Within harmonic transition-state theory on rev-vdW-DF2, N<sub>2</sub>H<sub>4</sub>* → 2 NH<sub>2</sub>* on Cp-precovered Rh(111) (1.3 Cp/nm²) (1.57 nm² surface supercell) (remark: this method missed its lab check on clean surfaces' barriers) is found to have a decadic logarithm of the forward rate coefficient in s⁻¹ at 200 °C of 10.5, a decadic logarithm of the forward rate coefficient in s⁻¹ at 300 °C of 10.9, a decadic logarithm of the forward rate coefficient in s⁻¹ at 400 °C of 11.3 and a log10 of the backward rate constant in site⁻¹ s⁻¹ at 300 °C and unit coverages of -1.8.